Simulation summary

At the PBEsol level, RuSrGe3(100) surface (I4mm) (slab thickness = 11.1 Å) shows a N(E) within ~0.2 eV of EF of 0.600 states/eV per atom.
At the r²SCAN+rVV10 level, Fe6Ge2P(10-10) surface (P-62m) (slab thickness = 21.8 Å) shows a net magnetization of 1.47 μ_B/atom.
At the r²SCAN+D3(BJ)-ATM level, Au incorporated on the Be sublattice (AuBe) in CdBeSe2 (Pmn21) (1 in every 8 substituted) shows a substitution energy of 2.69 eV.
At the r2SCAN level, Sb substituting for Cd in Na6CdGe2 (C2/m) (1 in 4) shows a N(E) within ~0.4 eV of EF of 0.258 states/eV per atom.
According to r2SCAN, In substituting for V in a sheet of HfVS2Se2 (1 in 6) has a N(E) within ~0.4 eV of EF of 0.322 states/eV per atom, an electron spin polarization in an energy window around EF of 76.04 %, a total spin moment ms of the cell of 4.077 μ_B and a maximum atom-resolved spin moment of 1.536 μ_B.
According to HSE06, In incorporated on the Ge sublattice (InGe) in Mo2W3Ge2Si8 (C2/m) (1 in every 6 substituted) (remark: doubtful: it includes the strain energy of another functional's geometry) has a substitution energy of 1.76 eV.
At the HISS level, PbKF2Br(100) surface (Cmcm) (slab thickness = 5.9 Å) (remark: doubtful: it includes the strain energy of another functional's geometry) shows an E_surf of 0.28 J m-2.
At the PBEsol level, IrCrVSi (F-43m) shows a compression modulus of 277 GPa.
At the r2SCAN level, a (010) slab of AgAu5Sc6 (thickness ≈ 7 Å, indexed as {110} in the underlying cubic cell, Li substituted for the outermost Au) shows a N(E) within ~0.2 eV of EF of 1.288 states/eV per atom.
According to r²SCAN+D4, B1 cadmium oxide(001) surface (slab thickness = 21.2 Å) has an optical absorption of the free-standing film at λ = 589 nm of 5.964 % and an optical absorption of the free-standing film at λ = 193 nm of 20.64 %.
According to PBEsol, Al incorporated on the Ga sublattice (AlGa) in GaRuSr2 (R3m) (Al doping level: 25%) has a N(E) within ~0.4 eV of EF of 0.683 states/eV per atom.
According to rVV10, Ta incorporated on the Nb sublattice (TaNb) in NbHf2S3Te3 (P3m1) (1 in every 4 substituted) has a substitution energy of 0.17 eV.